Simulation summary

At the r²SCAN + Landauer transport level, the hydrogen-containing Σ = 3 (111)[1-10] symmetrical tilt (coherent twin) boundary in face-centred cubic Ir (interstitial solute, areal density 5.21 nm⁻²) (remark: this method missed its lab check on pure metals' clean boundaries; the solute hardly binds there; the solute's site lies off the boundary plane; may not be converged) shows a solute contribution to the specific grain boundary resistance of 0.0292 fΩ m², a resistance–area product (RA) of 0.127 fΩ m², an average probability of electron reflection of 19.4 % and a Landauer G/A of 1.525 ×10¹⁵ S/m².

According to r²SCAN + Landauer transport, F solute at the Σ7(0001) twist GB in hcp Ru (substitutional at Ru site, 0.75 solute atoms/nm²) (remark: this method missed its lab check on pure metals' clean boundaries; may not be converged) has a solute contribution to the specific grain boundary resistance of -0.005 fΩ m², a resistance–area product (RA) of 0.622 fΩ m², an average probability of electron reflection of 51.2 % and a Landauer G/A of 0.8229 ×10¹⁵ S/m².

According to PBEsol + Landauer transport, Zn at the Σ11 (113)[1-10] symmetric tilt grain boundary in fcc Al (substitutional at Al site, 2.52 solute atoms/nm²) (remark: the same calculation in r2SCAN missed its lab check on pure metals' clean boundaries; may not be converged) has a solute contribution to the specific grain boundary resistance of 0.023 fΩ m², a resistance–area product (RA) of 0.313 fΩ m², an average probability of electron reflection of 32.2 % and a Landauer G/A of 1.029 ×10¹⁵ S/m².

At the LAK + Landauer transport level, Zn substituting for Cu at the Σ5 (310)[001] symmetric tilt grain boundary in θ-CuAl2 (2.2 solute atoms per nm²) (remark: the same calculation in r2SCAN missed its lab check on pure metals' clean boundaries; may include another fault beside the boundary; the solute hardly binds there; the solute's site lies off the boundary plane; may not be converged) shows a solute contribution to the specific grain boundary resistance of 0.030 fΩ m², a resistance–area product (RA) of 0.554 fΩ m², an average probability of electron reflection of 33.5 % and a Landauer G/A of 0.6047 ×10¹⁵ S/m².

At the r²SCAN + Landauer transport level, the bcc W Σ13(510)[001] symmetric tilt GB with B solute (interstitial solute, areal density 1.3 nm⁻²) (remark: this method missed its lab check on pure metals' clean boundaries; may not be converged) shows a solute contribution to the specific grain boundary resistance of -0.060 fΩ m², a resistance–area product (RA) of 0.729 fΩ m², an average probability of electron reflection of 39.1 % and a Landauer G/A of 0.5359 ×10¹⁵ S/m².

At the r²SCAN + Landauer transport level, Si at the Σ11 (332)[1-10] symmetric tilt grain boundary in fcc Cu (substitutional at Cu site, 3.34 solute atoms/nm²) (remark: this method missed its lab check on pure metals' clean boundaries; may not be converged) shows a solute contribution to the specific grain boundary resistance of 0.091 fΩ m², a resistance–area product (RA) of 0.273 fΩ m², an average probability of electron reflection of 23.5 % and a Landauer G/A of 0.8588 ×10¹⁵ S/m².

According to r²SCAN + Landauer transport, substitutional Co on the Ru site at the Σ5(210)[001] symmetric tilt grain boundary of CsCl-type RuAl (segregant areal density 0.84 nm^-2) (remark: this method missed its lab check on pure metals' clean boundaries; what a magnetic solute adds depends strongly on the functional; may not be converged) has a solute contribution to the specific grain boundary resistance of 0.19 fΩ m², a resistance–area product (RA) of 2.00 fΩ m², an average probability of electron reflection of 72.8 % and a Landauer G/A of 0.3639 ×10¹⁵ S/m².

According to r²SCAN + Landauer transport, Cu on the Al site at the Σ11 (113)[1-10] symmetric tilt GB in L1_2 Al3Sc (segregant areal density 1.81 nm^-2) (remark: this method missed its lab check on pure metals' clean boundaries; the solute hardly binds there; the solute's site lies off the boundary plane; may not be converged) has a solute contribution to the specific grain boundary resistance of 0.15 fΩ m², a resistance–area product (RA) of 1.89 fΩ m², an average probability of electron reflection of 51.9 % and a Landauer G/A of 0.2751 ×10¹⁵ S/m².

According to r²SCAN + Landauer transport, the bcc Mo Σ13(431)[-111] symmetric tilt GB with Zn solute (substitutional at Mo site, 0.99 solute atoms/nm²) (remark: this method missed its lab check on pure metals' clean boundaries; may not be converged) has a solute contribution to the specific grain boundary resistance of 0.069 fΩ m², a resistance–area product (RA) of 0.879 fΩ m², an average probability of electron reflection of 51.0 % and a Landauer G/A of 0.5804 ×10¹⁵ S/m².

At the LDA + Landauer transport level, the Mn-decorated Σ9 (221)[1-10] symmetric tilt grain boundary in fcc Rh (substitutional at Rh site, 4.62 solute atoms/nm²) (remark: the same calculation in r2SCAN missed its lab check on pure metals' clean boundaries; what a magnetic solute adds depends strongly on the functional; may not be converged) shows a solute contribution to the specific grain boundary resistance of 0.106 fΩ m², a resistance–area product (RA) of 0.512 fΩ m², an average probability of electron reflection of 53.5 % and a Landauer G/A of 1.045 ×10¹⁵ S/m².